DFT results

Cd1 In2 Se4 (space group I-42m)
functional: DFT-HSE06
net magnetic moment: 0.00 μB/atom

Tl2TiO3 (space group Cmcm)
functional: DFT-r2SCAN
net magnetic moment: 0.00 μB/atom

Cr3 O12 Rb1 Tl2 (space group C2/m)
functional: DFT-r2SCAN
net magnetic moment: 0.00 μB/atom

Tl3POS3 (space group R3m)
functional: r2SCAN+rVV10
net magnetic moment: 0.00 μB/atom

NaAgBi (space group P63/mmc)
functional: DFT-r2SCAN
net magnetic moment: 0.00 μB/atom

Be3 H1 Ni5 (space group P4/mmm)
functional: DFT-r2SCAN
net magnetic moment: 0.00 μB/atom

Cs1 S3 Ta1 (space group P6_3/mmc)
functional: DFT-r2SCAN
net magnetic moment: 0.00 μB/atom

K2 S2 Te1 (space group Imm2)
functional: DFT-r2SCAN
net magnetic moment: 0.00 μB/atom

Ca1 In7 Ir2 (space group I4/mmm)
functional: DFT-r2SCAN
net magnetic moment: 0.00 μB/atom

O7 P1 S1 Sc1 (space group P1)
functional: DFT-r2SCAN
net magnetic moment: 0.00 μB/atom

Ge1 O4 Po1 (space group I4_1/a)
functional: DFT-r2SCAN
net magnetic moment: 0.00 μB/atom

Ac1 Al1 Ge2 (space group P-3m1)
functional: DFT-r2SCAN
net magnetic moment: 0.00 μB/atom